Computed values

Compound; Symmetry; System; Theory; Result
rhombohedral ScCuO2; -; uniaxial strain ε = -3.6% along [0001]; vdW-DF-cx; "elastic strain energy 16.16 meV/atom; σ (uniaxial, tension positive) -11.09 GPa"
WOCl4; I4, #79; biaxially strained by +1% in the (001) plane; r²SCAN+rVV10; "elastic strain energy 0.358 meV/atom; average in-plane stress (σxx + σyy)/2 (tensile > 0) 0.241 GPa"